Relaxed structures from a DFT study of these cases:
- an As vacancy with added H near the interface of Al2O3 on In-terminated InAs(001)
- an As vacancy near the interface of Al2O3 on In-terminated InAs(001)

They can include metastable forms and reference structures, such as a clean host or a free molecule. Learned potentials proposed many of the starting structures, and made any amorphous part.

A periodic cell (Al62As39H3In48O104), relaxed in HSE06:
256
Lattice="12.2171 0 0 0 12.2171 0 -0.1269 -0.2775 28.9809" pbc="T T T"
O 8.162 8.025 0.02
In 2.68 0.216 0.316
In 6.298 8.786 0.47
In 11.91 9.174 0.454
In 6.169 3.038 0.599
In 8.973 6.159 0.642
In 9.177 11.932 0.688
As 1.379 4.264 1.427
As 4.435 7.377 1.639
As 4.405 1.54 1.845
As 1.44 10.65 1.792
As 10.736 1.424 1.905
As 7.397 10.626 2.003
As 10.648 7.551 2.072
As 7.522 4.621 2.151
In 0.092 5.914 3.228
In 3.005 9.038 3.213
In 2.864 3.081 3.311
In 5.911 0.009 3.437
In 9.165 3.017 3.406
In 5.891 6.116 3.495
In 9.056 9.123 3.457
In 0.02 12.15 3.46
As 1.503 7.533 4.813
As 1.49 1.512 4.944
As 7.56 1.495 4.89
As 4.391 4.526 4.937
As 10.716 4.543 4.888
As 7.503 7.623 4.949
As 4.444 10.583 4.868
As 10.625 10.653 4.935
In 2.995 -0.062 6.433
In 9.085 -0.024 6.447
In 6.01 3.025 6.413
In 9.11 6.086 6.377
In 12.16 9.053 6.378
In 12.147 3.001 6.466
In 2.965 6.1 6.485
In 6.024 9.164 6.465
As 7.524 4.612 7.901
As 1.471 10.593 7.915
As 4.519 1.474 7.965
As 10.603 1.498 7.977
As 1.434 4.556 7.98
As 4.538 7.612 7.99
As 10.593 7.606 7.961
As 7.544 10.689 7.986
In 9.035 3.097 9.413
In 12.168 12.125 9.429
In 2.976 3.024 9.475
In 12.1 6.056 9.497
In 3.042 9.158 9.5
In 9.075 9.168 9.518
In 6.049 -0.006 9.55
In 6.053 6.104 9.552
As 1.497 7.578 10.922
As 1.426 1.487 10.963
As 7.598 1.569 10.994
As 4.507 4.518 11.035
As 10.573 4.514 11.01
As 10.617 10.712 11.017
As 7.551 7.669 11.104
As 4.501 10.716 11.094
In 0.054 9.185 12.394
In 9.509 0.464 12.515
In 11.698 2.553 12.465
In 2.855 5.971 12.519
In 9.185 6.155 12.539
In 2.936 0.058 12.573
In 6.038 2.982 12.559
In 6.059 9.248 12.687
As 1.298 4.215 13.932
As 10.911 7.574 13.894
As 7.759 11.05 13.911
As 7.514 4.641 14.04
As 4.278 7.633 14.029
As 1.232 10.894 14.025
As 4.511 1.525 14.196
H 7.901 8.009 15.14
In 9.215 9.211 15.067
H 10.577 0.439 15.339
In 2.792 9.452 15.444
In -0.007 5.862 15.453
In 5.79 6.042 15.526
In 6.236 0.129 15.645
In 3.167 3.331 15.563
In 8.657 3.433 16.024
In 11.844 11.746 16.117
O 11.009 9.772 16.244
O 7.375 1.773 16.366
O 10.58 5.138 16.439
O 4.519 9.859 16.407
O 4.025 5.077 16.457
O 6.351 7.496 16.93
O 1.441 6.58 16.958
O 1.538 -0.14 17.175
O 2.635 2.541 17.442
Al 5.011 8.547 17.413
O 1.69 9.396 17.45
O 8.528 9.827 17.38
O 8.02 4.905 17.469
Al 9.502 5.886 17.546
O 9.385 7.613 17.469
Al 3.027 5.944 17.65
O 11.85 1.417 17.692
O 9.538 2.869 17.831
Al 7.703 8.281 17.793
Al 10.424 9.132 17.766
O 5.98 0.092 17.875
Al 1.328 1.426 17.97
Al 7.265 1.335 18.073
Al 1.062 7.908 18.082
O 3.869 7.439 18.21
Al 1.984 10.871 18.363
O 6.062 9.47 18.522
O 8.574 0.454 18.709
O 11.67 8.244 18.746
O 10.514 10.684 18.737
Al 8.755 11.007 18.668
Al 10.758 2.116 18.842
Al 8.495 3.827 18.913
Al 5.244 11.05 18.861
O 7.019 2.797 19.034
O 2.544 4.836 19.008
O 3.557 11.031 18.952
Al 2.978 3.119 19.114
O 9.54 5.505 19.329
O 7.558 7.529 19.435
O 5.52 5.049 19.5
O 1.788 7.377 19.569
O 1.738 1.951 19.68
O 11.793 3.354 19.73
O 0.889 11.413 19.781
Al 6.227 6.472 20.047
O 8.133 10.08 19.996
O 4.341 2.577 20.124
Al 11.311 11.431 20.086
Al 5.873 3.512 20.17
Al 3.456 7.775 20.162
O 10.802 0.914 20.282
O 12.078 5.931 20.268
Al 6.61 9.094 20.324
O 9.435 3.232 20.35
Al 10.784 4.67 20.432
Al 1.663 5.673 20.412
O 5.231 7.86 20.438
Al 11.59 7.646 20.482
Al 8.903 6.587 20.745
O 5.647 10.683 20.687
O 9.864 8.054 20.891
Al 0.638 2.682 21.026
O 3.008 9.266 21.127
Al 1.68 -0.172 21.302
O 7.352 6.042 21.344
O 3.096 6.4 21.31
O 3.426 -0.056 21.525
Al 10.014 2.028 21.486
O 1.504 4.187 21.548
Al 8.998 9.644 21.475
O 10.651 10.492 21.451
Al 4.286 1.527 21.632
O 6.01 0.989 21.69
O 6.73 3.514 21.708
O 9.992 5.514 21.796
Al 4.144 10.478 21.813
O 0.246 8.153 21.892
O 7.389 8.753 22.011
O 1.057 1.25 22.069
O 11.38 2.736 22.337
Al 1.679 9.189 22.349
O 0.903 10.818 22.314
Al 6.665 11.64 22.281
O 8.36 11.095 22.417
O 8.792 1.593 22.615
Al 7.058 2.081 22.704
Al 7.025 5.108 22.792
Al 3.96 6.364 22.828
O 3.872 2.574 22.922
O 5.21 5.108 22.962
Al 11.5 10.741 22.999
O 5.389 10.8 23.098
O 4.802 7.822 23.208
Al 1.327 4.578 23.302
Al 6.499 8.109 23.44
O 10.913 0.173 23.455
Al 0.048 1.556 23.53
O -0.043 5.627 23.459
O 3.047 10.302 23.502
Al 9.004 0.055 23.643
O 8.465 4.389 23.561
Al 10.248 5.253 23.568
Al -0.047 7.495 23.727
O 1.742 8.182 23.771
O 7.141 0.437 23.877
Al 4.757 3.673 23.887
O 2.739 5.534 23.943
O 7.167 6.569 24.047
O 11.512 9.383 24.093
O 6.333 2.799 24.219
O 0.975 3.102 24.21
O 10.329 6.914 24.241
Al 4.277 11.237 24.352
O 4.489 0.597 25.02
Al 2.667 9.144 24.96
O 6.562 9.074 24.994
Al 8.344 3.624 25.145
O 9.003 11.238 25.124
O 0.723 0.849 25.167
O 10.097 4.164 25.248
Al 6.481 1.227 25.378
O 4.467 4.525 25.498
Al 3.326 5.931 25.622
O 0.263 7.541 25.632
Al 7.482 10.462 25.607
O 3.539 7.72 25.716
O 4.201 10.12 25.722
Al 1.295 2.444 25.814
Al 7.28 6.372 25.828
Al 11.977 9.318 25.825
O 8.177 1.993 25.884
O 1.447 10.136 25.911
Al 10.447 6.967 25.981
O 7.229 4.589 26.183
Al 5.161 8.418 26.167
O 6.429 11.728 26.282
O 11.427 10.942 26.419
Al 0.726 11.767 26.381
O 8.744 7.025 26.539
Al 4.062 1.347 26.56
O 2.778 2.405 26.612
O 5.84 6.887 26.623
O 5.598 2.211 26.693
Al 5.61 4.008 26.735
Al 10.927 4.053 26.785
O 10.604 8.557 26.791
Al 9.753 10.931 26.854
O 0.2 3.144 26.969
O 2.256 5.694 27.023
O 11.38 5.749 27.007
Al 0.728 6.65 27.116
O 8.255 9.896 27.052
Al 5.043 10.961 27.074
Al 8.74 1.769 27.579
O 3.971 -0.046 27.699
O 9.469 0.185 27.742
Al 9.019 8.49 27.721
O 5.394 9.391 27.732
O 10.081 2.892 27.83
O 0.978 0.394 27.953
H 9.243 5.026 28.211
O 4.987 4.251 28.368
O 0.855 7.736 28.416
O 7.571 1.671 28.841
In 11.935 2.072 28.76
O 10.048 9.937 28.751
In 3.168 5.212 28.963

A periodic cell (Al62As39H3In48O104, charge -1, net moment 1 μB), relaxed in HSE06:
256
Lattice="12.2171 0 0 0 12.2171 0 -0.1269 -0.2775 28.9809" pbc="T T T"
In 3.287 5.464 0.04
In 2.655 0.146 0.31
In 6.266 8.786 0.466
In 11.852 9.006 0.488
In 8.908 6.175 0.587
In 9.214 11.801 0.64
In 6.119 3.025 0.657
As 1.352 4.223 1.457
As 4.424 7.35 1.658
As 1.381 10.571 1.769
As 10.671 1.363 1.886
As 4.355 1.485 1.855
As 7.368 10.602 1.996
As 10.557 7.459 2.133
As 7.51 4.616 2.151
In 2.936 8.975 3.214
In 2.805 3.004 3.332
In 0.021 5.825 3.254
In 9.097 2.938 3.395
In 12.184 12.083 3.432
In 5.849 12.162 3.44
In 5.858 6.07 3.514
In 8.986 9.071 3.478
As 1.441 7.457 4.82
As 1.423 1.43 4.946
As 7.484 1.43 4.899
As 10.659 4.431 4.898
As 4.338 4.465 4.936
As 4.39 10.508 4.87
As 10.576 10.593 4.935
As 7.455 7.562 4.983
In 5.914 2.938 6.434
In 9.05 5.973 6.373
In 12.101 8.979 6.388
In 2.929 12.073 6.43
In 9.022 12.119 6.447
In 12.081 2.901 6.49
In 2.886 6.006 6.5
In 5.959 9.093 6.485
As 7.474 4.486 7.899
As 10.557 7.473 7.942
As 1.398 10.542 7.927
As 4.395 1.406 7.993
As 10.536 1.402 8
As 1.369 4.443 8.012
As 4.468 7.524 7.984
As 7.49 10.616 7.998
In 5.96 -0.074 9.534
In 8.977 2.984 9.455
In 12.019 5.92 9.537
In 5.97 5.965 9.513
In 9.032 9.029 9.466
In 2.977 9.09 9.48
In 12.126 12.085 9.483
In 2.818 2.883 9.591
As 1.459 7.471 10.878
As 7.478 1.493 11.018
As 4.452 4.392 11.028
As 7.503 7.518 11.01
As 10.611 10.534 10.963
As 10.468 4.403 11.081
As 4.417 10.661 11.072
As 1.17 1.47 11.172
In 9.255 0.097 12.414
In 0.023 9.02 12.397
In 2.821 5.881 12.476
In 6.007 9.086 12.522
In 2.878 0.04 12.575
In 9.017 6.011 12.588
In 6.005 2.971 12.655
In 11.348 2.568 12.876
As 1.239 4.255 13.941
As 10.872 7.405 13.861
As 4.327 7.521 13.898
As 7.686 10.689 13.871
As 1.412 10.601 14.018
As 4.45 1.444 14.201
As 7.486 4.533 14.221
In 9.397 9.141 15.117
In 9.122 2.632 15.303
In 3.099 3.321 15.509
In 6.03 11.956 15.514
H 10.816 0.414 15.564
In 0.063 5.909 15.579
In 5.716 6.01 15.566
In 2.973 9.184 15.552
H 8.393 7.745 15.665
O 7.489 1.333 15.825
In 12.111 11.534 15.932
O 4.775 10.138 16.117
O 11.223 9.664 16.285
O 3.985 5.036 16.451
O 6.482 7.568 16.778
O 11.062 5.086 16.916
O 1.453 6.792 17.001
Al 5.265 8.766 17.135
O 3.871 7.717 17.218
O 1.401 0.079 17.32
O 8.636 9.753 17.276
O 9.052 2.621 17.413
O 2.403 2.665 17.374
Al 8.059 8.024 17.502
Al 7.41 1.41 17.596
Al 3.082 6.137 17.554
O 1.862 9.662 17.57
O 6.037 0.203 17.678
O 9.821 7.624 17.661
O 8.254 5.277 17.795
Al 9.89 5.887 17.837
O 11.546 1.733 17.93
Al 10.715 9.151 17.873
Al 1.007 1.672 17.997
Al 1.346 8.119 18.181
O 8.678 0.448 18.436
O 5.959 9.676 18.436
Al 8.84 10.961 18.516
Al 2.01 11.145 18.501
O 6.777 2.815 18.594
Al 8.313 3.739 18.559
Al 10.033 1.702 18.771
O 10.598 10.73 18.756
Al 5.328 11.271 18.753
Al 2.937 3.235 18.972
O 2.626 4.971 18.961
O 12.011 8.48 18.969
O 7.572 7.72 19.215
O 3.629 11.259 19.194
O 5.526 5.224 19.286
O 2.389 7.451 19.428
O 1.642 2.2 19.642
O 9.992 5.787 19.597
Al 5.808 3.618 19.847
Al 6.38 6.579 19.833
O 9.202 2.954 19.906
O 8.227 10.159 19.894
O 0.884 11.611 19.891
O 4.275 2.712 20.021
Al 6.701 9.199 20.085
Al 11.285 11.506 20.183
O 5.295 7.951 20.279
O 10.625 0.899 20.388
Al 1.967 5.807 20.444
O 0.218 6.215 20.435
O 5.82 10.979 20.51
O 11.537 3.39 20.583
Al 11.155 5.041 20.648
Al 11.701 7.893 20.64
Al 3.595 7.994 20.614
Al 9.106 6.577 20.943
O 9.943 8.111 21.038
Al 0.872 2.868 21.07
O 7.447 6.127 21.206
Al 4.148 10.959 21.198
O 3.058 9.537 21.283
Al 1.54 0.07 21.442
Al 10.087 2.344 21.445
O 6.605 3.683 21.399
Al 8.979 9.735 21.432
O 3.282 0.302 21.492
O 3.188 6.539 21.522
O 10.657 10.499 21.518
Al 4.294 1.808 21.646
O 1.744 4.307 21.574
O 5.973 1.192 21.804
O 7.393 8.824 21.863
O 10.095 5.45 22.008
O 0.39 8.369 22.009
O 0.827 1.493 22.149
O 8.29 11.174 22.291
Al 6.576 11.771 22.286
O 8.702 1.622 22.45
O 0.843 11.019 22.386
Al 7.133 2.47 22.567
Al 7.008 5.189 22.644
Al 1.77 9.468 22.612
O 5.065 10.975 22.789
O 3.698 2.831 22.898
O 10.951 2.997 23.024
Al 4.063 6.418 23.02
O 5.283 5.136 23.075
Al 11.469 10.793 23.091
O 4.914 7.876 23.232
Al 6.615 8.178 23.33
O 10.87 0.241 23.442
O 8.052 3.989 23.41
Al 1.663 4.562 23.392
Al 8.984 0.134 23.468
O 0.282 5.623 23.455
Al 10.763 5.018 23.631
Al 12.059 1.706 23.683
Al 0.172 7.505 23.834
O 1.899 8.192 23.821
O 7.348 6.603 23.866
O 2.694 10.474 23.859
O 7.073 0.074 24.017
Al 4.748 3.686 23.964
O 6.152 2.584 24.136
O 2.932 5.599 24.126
O 11.624 9.454 24.213
Al 4.168 11.248 24.249
O 1.09 3.156 24.3
O 10.63 6.79 24.273
O 6.644 9.173 24.84
O 4.46 0.56 25.034
O 9.103 11.334 24.957
Al 8.313 3.582 25.088
O 9.997 4.265 25.236
Al 2.568 9.194 25.173
O 0.56 0.918 25.282
Al 6.388 1.164 25.317
Al 7.477 10.674 25.37
O 4.473 4.405 25.596
Al 7.262 6.332 25.648
O 4.335 10.144 25.647
O 0.505 7.634 25.729
O 8.134 1.976 25.832
Al 3.629 6.032 25.81
Al 1.3 2.459 25.898
O 3.499 7.837 25.875
Al 10.391 6.891 25.982
Al 5.188 8.494 25.983
Al 11.985 9.301 25.965
O 7.207 4.571 26.109
O 5.654 6.787 26.171
O 1.423 10.168 26.212
O 8.671 7.048 26.404
O 6.484 11.772 26.389
O 11.374 10.917 26.535
Al 0.649 11.803 26.484
Al 4.058 1.26 26.605
Al 9.681 11.118 26.61
O 5.586 2.137 26.715
O 2.735 2.263 26.757
Al 5.644 3.904 26.776
Al 10.882 4.062 26.782
O 8.355 9.949 26.815
O 11.438 5.729 26.928
O 10.659 8.413 26.866
O 0.174 3.188 27.008
O 2.396 5.706 27.098
Al 0.812 6.615 27.143
Al 5.116 10.919 27.063
Al 8.666 1.778 27.553
O 5.492 9.307 27.638
O 3.979 -0.155 27.726
O 9.401 0.19 27.726
Al 9.002 8.564 27.656
O 10.033 2.882 27.782
O 0.901 0.412 28.054
H 9.281 5.086 28.151
O 5.028 4.254 28.396
O 0.849 7.506 28.596
O 7.534 1.762 28.833
In 11.899 2.106 28.798
O 7.936 7.708 28.836
O 9.944 9.729 28.886

A periodic cell (Al62As39H3In48O104, charge -1, net moment 1 μB), relaxed in HSE06:
256
Lattice="12.2171 0 0 0 12.2171 0 -0.1269 -0.2775 28.9809" pbc="T T T"
In 3.287 5.444 0.046
In 2.657 0.13 0.312
In 6.261 8.768 0.469
In 11.847 8.987 0.491
In 8.899 6.157 0.586
In 9.205 11.783 0.639
In 6.117 3.007 0.662
As 1.347 4.207 1.461
As 4.415 7.333 1.659
As 1.372 10.556 1.767
As 10.66 1.343 1.884
As 4.35 1.469 1.859
As 7.359 10.584 1.999
As 10.547 7.44 2.132
As 7.503 4.6 2.157
In 2.916 8.953 3.213
In 2.792 2.981 3.338
In 0.006 5.805 3.258
In 9.08 2.907 3.392
In 5.833 12.138 3.445
In 12.166 12.06 3.432
In 5.84 6.046 3.515
In 8.972 9.046 3.48
As 1.422 7.439 4.826
As 1.4 1.41 4.944
As 7.462 1.409 4.906
As 4.322 4.444 4.944
As 10.645 4.396 4.89
As 4.363 10.488 4.868
As 10.558 10.57 4.939
As 7.438 7.535 4.983
In 5.889 2.912 6.447
In 9.026 5.923 6.356
In 12.079 8.96 6.399
In 2.894 12.047 6.429
In 8.998 12.093 6.449
In 12.063 2.879 6.495
In 2.861 5.982 6.506
In 5.928 9.064 6.473
As 7.466 4.446 7.912
As 10.539 7.409 7.918
As 1.355 10.543 7.942
As 4.34 1.392 7.994
As 10.514 1.379 8.001
As 1.346 4.417 8.024
As 4.442 7.502 7.985
As 7.453 10.587 7.985
In 8.986 8.947 9.4
In 8.963 2.935 9.48
In 5.947 5.931 9.503
In 2.94 9.076 9.466
In 5.899 12.114 9.504
In 12.091 12.094 9.527
In 2.766 2.852 9.627
In 11.986 5.878 9.555
As 1.427 7.457 10.869
As 10.563 10.431 10.873
As 7.418 1.442 10.997
As 4.437 4.365 11.029
As 7.462 7.492 11.001
As 10.435 4.368 11.126
As 4.371 10.643 11.065
As 1.097 1.498 11.243
In 9.029 12.03 12.274
In -0.014 9.01 12.387
In 2.848 5.919 12.451
In 5.935 9.04 12.504
In 2.83 0.028 12.57
In 8.974 6.005 12.599
In 5.995 2.949 12.664
H 10.298 0.879 12.97
In 11.394 2.788 13.125
As 10.85 7.399 13.865
As 4.282 7.541 13.935
As 7.593 10.573 13.902
As 1.324 4.338 13.983
As 1.333 10.627 14.017
As 4.437 1.422 14.199
As 7.466 4.518 14.236
In 9.399 9.138 15.154
In 9.188 2.678 15.312
In 3.146 3.314 15.526
In 6.038 11.971 15.522
In 0.078 5.952 15.598
In 5.723 6.027 15.563
In 2.933 9.259 15.565
H 8.442 7.698 15.716
O 7.547 1.322 15.815
In 12.014 11.704 15.975
O 4.747 10.159 16.144
O 11.196 9.731 16.294
O 4.017 5.031 16.466
O 6.474 7.597 16.756
O 11.052 5.13 16.915
O 1.467 6.784 17.033
Al 5.244 8.773 17.143
O 8.537 9.796 17.228
O 1.497 0.095 17.337
O 3.868 7.71 17.253
O 9.09 2.63 17.415
O 2.408 2.695 17.381
Al 8.046 8.059 17.497
Al 7.441 1.41 17.584
Al 3.105 6.123 17.561
O 1.888 9.664 17.584
O 6.06 0.206 17.681
O 9.824 7.68 17.711
O 8.265 5.286 17.798
Al 9.885 5.93 17.846
O 11.56 1.627 17.871
Al 10.794 9.154 17.891
Al 1.039 1.661 17.994
Al 1.405 8.116 18.206
O 8.703 0.441 18.426
O 5.937 9.668 18.455
Al 8.833 10.947 18.497
Al 2.039 11.149 18.514
O 6.804 2.814 18.586
Al 8.338 3.745 18.558
Al 10.052 1.686 18.763
O 10.59 10.709 18.769
Al 5.346 11.276 18.762
Al 2.946 3.242 18.984
O 2.643 4.977 18.977
O 12.063 8.484 18.986
O 7.562 7.72 19.204
O 3.651 11.257 19.227
O 5.54 5.215 19.291
O 2.406 7.453 19.475
O 1.643 2.205 19.641
O 10.001 5.787 19.602
Al 5.827 3.607 19.843
Al 6.389 6.572 19.838
O 9.221 2.944 19.9
O 8.233 10.147 19.886
O 0.892 11.599 19.897
O 4.289 2.707 20.022
Al 6.705 9.191 20.088
Al 11.293 11.495 20.186
O 5.309 7.94 20.309
O 10.649 0.897 20.377
O 0.23 6.21 20.443
Al 1.982 5.809 20.461
O 5.841 10.986 20.521
O 11.551 3.385 20.561
Al 11.167 5.036 20.645
Al 11.722 7.888 20.652
Al 3.615 7.988 20.654
Al 9.124 6.573 20.956
O 9.96 8.107 21.04
Al 0.878 2.865 21.076
O 7.464 6.123 21.207
Al 4.157 10.962 21.195
O 3.071 9.537 21.305
Al 1.547 0.06 21.449
Al 10.099 2.337 21.44
O 6.623 3.677 21.398
Al 8.988 9.732 21.427
O 3.287 0.303 21.503
O 3.202 6.527 21.549
O 10.666 10.495 21.523
O 1.752 4.301 21.583
Al 4.302 1.806 21.652
O 5.981 1.191 21.808
O 7.409 8.818 21.867
O 10.112 5.44 22.011
O 0.402 8.361 22.026
O 0.835 1.487 22.149
O 8.298 11.173 22.283
Al 6.582 11.764 22.281
O 8.715 1.616 22.446
O 0.849 11.012 22.395
Al 7.145 2.463 22.568
Al 7.023 5.18 22.645
Al 1.78 9.466 22.629
O 5.071 10.972 22.791
O 3.708 2.831 22.905
O 10.97 2.992 23.011
Al 4.081 6.405 23.04
O 5.3 5.126 23.085
Al 11.475 10.787 23.099
O 4.926 7.869 23.247
Al 6.629 8.17 23.332
O 10.877 0.237 23.444
O 8.065 3.981 23.412
Al 1.677 4.553 23.402
Al 8.99 0.127 23.466
O 0.297 5.615 23.466
Al 10.778 5.009 23.635
Al 12.069 1.698 23.684
Al 0.183 7.497 23.843
O 1.909 8.19 23.838
O 7.362 6.595 23.867
O 2.696 10.475 23.876
O 7.084 0.065 24.016
Al 4.761 3.678 23.974
O 6.165 2.576 24.14
O 2.945 5.59 24.141
O 11.632 9.448 24.224
O 1.098 3.145 24.306
O 10.639 6.779 24.278
Al 4.176 11.243 24.252
O 6.655 9.164 24.843
O 4.471 0.554 25.038
O 9.113 11.322 24.953
Al 8.321 3.571 25.091
O 10.01 4.246 25.235
Al 2.581 9.191 25.188
O 0.567 0.906 25.285
Al 6.397 1.154 25.319
Al 7.486 10.664 25.369
O 4.483 4.393 25.605
Al 7.271 6.321 25.649
O 4.346 10.135 25.649
O 0.505 7.62 25.738
O 8.143 1.965 25.835
Al 3.641 6.023 25.824
Al 1.307 2.446 25.903
O 3.507 7.829 25.89
Al 10.403 6.883 25.988
Al 5.198 8.484 25.983
Al 11.992 9.29 25.975
O 7.217 4.56 26.112
O 5.661 6.775 26.168
O 1.43 10.157 26.227
O 8.68 7.038 26.406
O 6.493 11.761 26.39
O 11.379 10.907 26.543
Al 0.655 11.793 26.49
Al 4.067 1.25 26.61
Al 9.687 11.109 26.608
O 5.596 2.125 26.719
O 2.743 2.251 26.762
Al 5.655 3.892 26.784
Al 10.889 4.047 26.785
O 8.363 9.938 26.813
O 11.441 5.715 26.936
O 10.665 8.403 26.877
O 0.181 3.175 27.013
O 2.401 5.693 27.104
Al 5.126 10.908 27.066
Al 0.817 6.599 27.15
Al 8.671 1.766 27.557
O 5.501 9.295 27.639
O 3.987 -0.167 27.73
O 9.402 0.176 27.728
Al 9.003 8.552 27.66
O 10.039 2.869 27.787
O 0.905 0.403 28.058
H 9.268 5.065 28.151
O 5.032 4.24 28.402
O 0.85 7.486 28.605
O 7.536 1.749 28.836
In 11.903 2.095 28.807
O 7.93 7.691 28.834
O 9.936 9.709 28.897
